A sheet of Ge2P2Te (2L, θ = 180°, P atop P) was studied in r²SCAN+D3(BJ), where its density of states within about 0.2 eV of the Fermi level equals 0.228 states/eV per atom.

Within DFT-PBE, ordered Ga0.5Al0.5N [I-42d] is found to have a lattice constant a of 4.475 Å, a lattice constant c of 8.958 Å, a density of 4.618 g/cm³, a mean distance to the nearest neighbour of 1.921 Å and a mean distance from Ga to its 4 nearest neighbours of 1.974 Å.

In experiments on BaF2 (Fm-3m), the formation enthalpy is -1200 kJ/mol (298 K). Within PET-MAD-S 1.6+D3(BJ) (machine-learned potential), cubic BaF2 is found to have a formation energy of -4.26 eV per atom.

Within HSEsol, a sheet of PtSe2 (2L, θ = 180°, Se aligned over a deeper Se atom) (remark: doubtful) is found to have an electron affinity of 4.50 eV.

HfZr3C2N2 [Pmm2] (periodic 2/2 multilayer) was studied in rSCAN, where its density of states within about 0.4 eV of the Fermi level equals 0.191 states/eV per atom.

A sheet of ordered In0.5Ga0.5Te was studied in PBEsol+D3 (remark: doubtful), where its electron affinity equals 3.91 eV.

A sheet of MoSe2 was studied in PBE+SOC, where its ionization potential equals 5.25 eV.

Within DFT-r2SCAN, Na4SiGeO6 [Cm] (periodic 1/1 multilayer) is found to have a computed band gap of 4.21 eV.

In2GaAlAs2P2 [Pm] (periodic 4/4 multilayer) was studied in DFT-PBEsol, where its mean distance from P to its 4 nearest neighbours equals 2.469 Å and its mean distance from As to its 4 nearest neighbours equals 2.531 Å.

ordered Al0.5Ga0.5Sb [P3m1] was studied in PET-OMat-S (machine-learned potential), where its formation energy equals -0.14 eV per atom.

Mg4S2SeTe [Pm] was studied in DFT-PBE, where its volume equals 26.5 Å³ per atom.

Within DFT (LDA), Sn4S3Se4Te [P3m1] (remark: doubtful: it includes the strain energy of another functional's geometry) is found to have a formation energy of -0.34 eV per atom.

Within DFT-r2SCAN, MoSiC2 [P63mc] (remark: doubtful: it includes the strain energy of another functional's geometry) is found to have a formation energy of 0.23 eV per atom.

GeS2 [Ibam] was studied in r²SCAN+D3(BJ), where its mean electron effective mass equals 0.64 electron masses.

Within DFT-PBEsol, Ag2CuSn [Pm] is found to have a mean distance from Cu to its 12 nearest neighbours of 2.856 Å.

Within DFT-r2SCAN, TiSi2C3 [P63mc] is found to have a volume of 11.2 Å³ per atom.